Calculated properties

crystal; symmetry; case; functional; remark; result
Sn3S3Se2Te; P3m1, #156; -1.6% biaxial strain in the (0001) plane; r2SCAN+D3(BJ); -; "energy relative to the unstrained structure 5.844 meV atom⁻¹; mean in-plane stress σ_∥ (positive = tensile) -2.251 GPa"
Lu2S3; R-3m, #166; -1% biaxial strain in the (0001) plane; MACE-MPA-0+D3(BJ) (machine-learned potential); -; "energy relative to the unstrained structure 1.745 meV atom⁻¹; mean in-plane stress σ_∥ (positive = tensile) -1.186 GPa"
In3Ni8Ag; R3m, #160; +0.5% biaxial strain in the (10-10) plane; PET-OMat-S (machine-learned potential); -; "energy relative to the unstrained structure 0.368 meV atom⁻¹; mean in-plane stress σ_∥ (positive = tensile) 0.859 GPa"
VSc2AsO8; Amm2, #38; +2.25% biaxial strain in the (001) plane, other dimensions held; HSE06; doubtful: two programs disagree under PBEsol; energy relative to the unstrained structure 8.997 meV atom⁻¹
RuO4; C2/c, #15; +2% biaxial strain in the (001) plane, other dimensions held; r2SCAN+rVV10; -; "energy relative to the unstrained structure 0.591 meV atom⁻¹; mean in-plane stress σ_∥ (positive = tensile) 0.773 GPa"
MoV2CrN4; P-3m1, #164; -1% biaxial strain in the (0001) plane; PET-OMAD-S (machine-learned potential); -; "energy relative to the unstrained structure 3.855 meV atom⁻¹; mean in-plane stress σ_∥ (positive = tensile) -7.304 GPa"
Pb3Ca; Pm-3m, #221; -3% biaxial strain in the (001) plane, other dimensions held; PBEsol; -; "energy relative to the unstrained structure 16.05 meV atom⁻¹; mean in-plane stress σ_∥ (positive = tensile) -3.203 GPa"
Cs2PoI6; Fm-3m; +3% biaxial strain in the (110) plane; PET-MAD-S 1.6 (machine-learned potential); -; "energy relative to the unstrained structure 5.360 meV atom⁻¹; mean in-plane stress σ_∥ (positive = tensile) 0.551 GPa"
YLaO3; R-3, #148; -0.75% biaxial strain in the (11-20) plane; r2SCAN; -; "energy relative to the unstrained structure 0.981 meV atom⁻¹; mean in-plane stress σ_∥ (positive = tensile) -1.317 GPa"
orthorhombic NiGe; Pnma; +2% biaxial strain in the (001) plane; PBEsol; doubtful; energy relative to the unstrained structure 7.644 meV atom⁻¹
dhcp Al; -; +1.5% biaxial strain in the (0001) plane; EAM (force field); -; "energy relative to the unstrained structure 2.734 meV atom⁻¹; mean in-plane stress σ_∥ (positive = tensile) 1.751 GPa"
GaCo6Fe5; Cmmm, #65; +0.75% shear strain between [001] and [010]; PET-OMat-S (machine-learned potential); -; "energy relative to the unstrained structure 0.264 meV atom⁻¹; shearing stress (τ) 0.970 GPa"
Sb4Se3; R-3m, #166; +1.5% biaxial strain in the (0001) plane; PET-OMAD-S+D3(BJ) (machine-learned potential); -; "energy relative to the unstrained structure 1.220 meV atom⁻¹; mean in-plane stress σ_∥ (positive = tensile) 0.610 GPa"
Zn2OCl2; Fddd, #70; +0.5% uniaxial strain along [001]; MACE-MPA-0+D3(BJ) (machine-learned potential); -; "energy relative to the unstrained structure 0.115 meV atom⁻¹; tension-positive uniaxial stress 0.432 GPa"
In4PdNi3Sr4; Pm, #6; +1% biaxial strain in the (010) plane; r2SCAN; doubtful; energy relative to the unstrained structure 0.816 meV atom⁻¹
LaF2I; R-3m; +3% biaxial strain in the (0001) plane, other dimensions held; rev-vdW-DF2; -; "energy relative to the unstrained structure 18.33 meV atom⁻¹; mean in-plane stress σ_∥ (positive = tensile) 4.050 GPa"
antiperovskite Ba3SnO; Pm-3m; +3% biaxial strain in the (001) plane; BLYP; -; "energy relative to the unstrained structure 11.18 meV atom⁻¹; mean in-plane stress σ_∥ (positive = tensile) 1.708 GPa"
MnB2; P6/mmm, #191; +2.4% uniaxial strain along [0001]; MACE-MPA-0 (machine-learned potential); -; "energy relative to the unstrained structure 2.571 meV atom⁻¹; tension-positive uniaxial stress 4.741 GPa"
BiTiBaNaO6; F-43m, #216; -1% biaxial strain in the (001) plane; SCAN+rVV10; -; "energy relative to the unstrained structure 3.346 meV atom⁻¹; mean in-plane stress σ_∥ (positive = tensile) -3.689 GPa"
ZnAu3Y4; P4/mmm, #123; -3% biaxial strain in the (001) plane; PET-OMAD-S (machine-learned potential); -; "energy relative to the unstrained structure 14.29 meV atom⁻¹; mean in-plane stress σ_∥ (positive = tensile) -3.370 GPa"
BiCaBaBr; R-3m, #166; -1.5% uniaxial strain along [1-100]; PET-OMAD-S (machine-learned potential); -; "energy relative to the unstrained structure 0.591 meV atom⁻¹; tension-positive uniaxial stress -0.335 GPa"
AlPtSr2; R3m, #160; +2.4% biaxial strain in the (0001) plane, other dimensions held; PET-OMat-S (machine-learned potential); -; "energy relative to the unstrained structure 12.01 meV atom⁻¹; mean in-plane stress σ_∥ (positive = tensile) 1.735 GPa"
Ag2BaGeSSe3; Cm, #8; -2.25% uniaxial strain along [100]; SevenNet-0 (machine-learned potential); -; "energy relative to the unstrained structure 0.719 meV atom⁻¹; tension-positive uniaxial stress -0.395 GPa"
Sn3ZrSe8; P-3m1, #164; +2.25% shear strain between [11-20] and [0001]; r2SCAN+D3(BJ); -; "energy relative to the unstrained structure 0.381 meV atom⁻¹; shearing stress (τ) 0.204 GPa"